{"formula": "gas-phase DEA reaction NbFCl4 + e⁻ → NbFCl3 + Cl⁻", "xc": "PBE0-D3(BJ)//ωB97X-D3(BJ)", "remark": "not checked against measurements", "thermochemical threshold energy at 0 K [eV]": -0.47}
{"formula": "CpMo(CO)2(allyl)/HCOOH thermal ALD process for Mo on Mo(321)", "case": "doses: 10 Pa for 2 s then 100 Pa for 10 s, with 5 s purges", "xc": "a mean-field microkinetic model on r2SCAN+rVV10//rev-vdW-DF2 (worse than guessing on published processes)", "remark": "this model missed its lab check; every site acts as a step edge in the model; the precursor already loosens a ligand as it lands; the model has no sink for the precursor's carbon, so any that stays limits growth; saturation is unsure, as dense layers rebuild the surface", "lowest temperature of the ALD window (scanned from 50 to 400 °C) [°C]": 350}
{"formula": "monoclinic IGZO", "sg": "P2/m", "case": "zinc-on-indium antisite (Zn_In), Ga and Zn ordered in rows, charge 0, spin 1/2, on the In site with 6 O at a mean 2.19 Å, about C2h symmetry, nucleus: Zn with 4 O at 1.97 to 2.00 Å, 2.0 Å from the atom with the most spin, mean of 4 alike", "xc": "PBEsol on HSE06 geometries", "remark": "the isotropic part lacks core polarization", "isotropic ⁶⁷Zn hyperfine coupling a [MHz]": -6.80, "axial ⁶⁷Zn hyperfine coupling b (A∥ = a + 2b) [MHz]": 2.18}
{"formula": "wurtzite-type AlN(0001) capacitor with N-terminated HfN(111) electrodes at zero bias", "case": "8 cation planes thick, rock-salt HfN strained to fit the film, abrupt single-domain model", "xc": "LDA on r2SCAN+rVV10 geometries", "remark": "not checked against measurements", "out-of-plane electric field in the film (negative if it opposes the polarization) [MV/cm]": 9.1}